First-principles data

G0W0@r2SCAN run on Zn2SiO4 [I-42d] finished: calculated Eg (G0W0) = 5.73 eV [lab value: Zn2SiO4 (willemite, R-3): band gap = 5.4 eV]
G0W0@r2SCAN run on Ba2Bi2O5 [P21/c] finished: calculated Eg (G0W0) = 3.21 eV
G0W0@r2SCAN run on AsPSnZn [No. 24] finished: calculated Eg (G0W0) = 1.20 eV
G0W0@r2SCAN run on F₃MgTl fluoroperovskite finished: calculated Eg (G0W0) = 7.03 eV